{"formula": "Mg3AlB8", "sg": "P6/mmm", "xc": "PET-MAD-S 1.6 (machine-learned potential)", "cell volume per atom [A^3/atom]": 9.1}
{"formula": "ZnN6", "sg": "C2", "xc": "DFT (PBEsol)", "cell volume per atom [A^3/atom]": 14.0}
{"formula": "Al7P6Sb", "sg": "Cm", "case": "+0.75% [010] uniaxial strain", "xc": "PET-OMat-S (machine-learned potential)", "cell volume per atom [A^3/atom]": 22.0}
{"formula": "TiMoTaC3", "sg": "P3m1", "case": "-1% [0001] uniaxial strain", "xc": "MACE-MPA-0 (machine-learned potential)", "cell volume per atom [A^3/atom]": 10.6}
{"formula": "BeCuSn2As4", "sg": "I-4", "xc": "DFT (PBEsol)", "cell volume per atom [A^3/atom]": 22.7}
{"formula": "CoCu4Al2", "sg": "R-3m", "xc": "HSEsol", "remark": "doubtful", "cell volume per atom [A^3/atom]": 12.3}
{"formula": "HfTi3O8", "sg": "Immm", "case": "-0.8% uniaxial strain along [100]", "xc": "PET-MAD-S 1.6 (machine-learned potential)", "cell volume per atom [A^3/atom]": 10.9}
{"formula": "PrRhSi", "sg": "P4/nmm", "xc": "PET-OMat-S (machine-learned potential)", "cell volume per atom [A^3/atom]": 20.8}